First-principles data

When the reaction CH3NH2* → CH3* + NH2* on Mo/Si-terminated tetragonal MoSi2(110) is calculated with harmonic transition-state theory on optB88-vdW//rev-vdW-DF2 (remark: the same calculation in rev-vdW-DF2 missed its lab check on barriers), the log10 of the forward rate constant in s⁻¹ (200 °C) is -10.0, the log10 of the forward rate constant in s⁻¹ (300 °C) is -5.9, the log10 of the forward rate constant in s⁻¹ (400 °C) is -3.0, the log10 of the backward rate constant in s⁻¹ (300 °C, per site at unit coverages) is -7.3 and the log10 of the reaction probability per collision from the gas (300 °C) is -11.2.
We ran harmonic transition-state theory on rev-vdW-DF2 on Rh(hfac)(ads) → Rh(ads) + hfac(ads) on Rh(100) (hfac: hexafluoroacetylacetonate) (remark: this method missed its lab check on barriers; a bond is so stretched that an adsorbate may be little more than its pieces) and found that its log10 of the forward rate constant in s⁻¹ (200 °C) is 8.8, its log10 of the forward rate constant in s⁻¹ (300 °C) is 9.4 and its log10 of the forward rate constant in s⁻¹ (400 °C) is 9.8.